DFT results

Formula & Symmetry & Functional & Remark & Formation energy referenced to the P3̄m1 phases of TiTe₂ and HfTe₂ [meV atom⁻¹] \\
\hline
Hf2TiTe6 & P-31m & r2SCAN+rVV10 & doubtful: it includes the strain energy of another functional's geometry & 9.336 \\